{"formula": "Na2PdH4", "sg": "I4/mmm", "case": "neutral O interstitial, 28-atom cell", "xc": "SCAN", "calculated widest band gap in the vicinity of the Fermi level [eV]": 2.532, "calculated electronic gap between occupied and empty levels [eV]": 2.532}